trigonal Nb1 S1 Se3 W1 (P3m1) by PBEsol+DMFT → largest long-lived d-shell local moment in the paramagnetic state 0.232 Bohr magnetons, maximum equal-time d-shell moment 1.702 Bohr magnetons, quasiparticle mass enhancement 1.144
rhombohedral N3 Ta1 V2 (R32), using the TaW2N3 cell parameters by PBEsol+DMFT → largest long-lived d-shell local moment in the paramagnetic state 0.093 Bohr magnetons, maximum equal-time d-shell moment 1.695 Bohr magnetons, quasiparticle mass enhancement 1.248
cubic Nb1 Ta2 (Fd-3m), using the ZrTa2 cell parameters by PBEsol+DMFT → largest long-lived d-shell local moment in the paramagnetic state 0.132 Bohr magnetons, maximum equal-time d-shell moment 1.777 Bohr magnetons, quasiparticle mass enhancement 1.050
body-centered cubic molybdenum by PBEsol+DMFT → largest long-lived d-shell local moment in the paramagnetic state 0.000 Bohr magnetons, maximum equal-time d-shell moment 1.749 Bohr magnetons, quasiparticle mass enhancement 1.102
rhombohedral Ag2 Cl6 Ti1 (R-3), using the Ag2ZrCl6 cell parameters by PBEsol+DMFT → largest long-lived d-shell local moment in the paramagnetic state 0.021 Bohr magnetons, maximum equal-time d-shell moment 1.283 Bohr magnetons
trigonal C5 Nb1 Si3 Ta1 (P3m1) by PBEsol+DMFT → largest long-lived d-shell local moment in the paramagnetic state 0.105 Bohr magnetons, maximum equal-time d-shell moment 1.627 Bohr magnetons, quasiparticle mass enhancement 1.026
tetragonal Mo1 Pd1 Ta2 (P4/mmm) by PBEsol+DMFT → largest long-lived d-shell local moment in the paramagnetic state 0.043 Bohr magnetons, maximum equal-time d-shell moment 1.671 Bohr magnetons, quasiparticle mass enhancement 1.020
tetragonal Ag2 Ru5 (I4/mmm) by PBEsol+DMFT → largest long-lived d-shell local moment in the paramagnetic state 0.202 Bohr magnetons, maximum equal-time d-shell moment 1.597 Bohr magnetons, quasiparticle mass enhancement 1.226